Calculated properties

V2CoIr5 (Pbam)
functional: r²SCAN
Bader volume averaged over V sites: 8.5 Å³
Bader volume averaged over Co sites: 10.2 Å³
Bader volume averaged over Ir sites: 16.0 Å³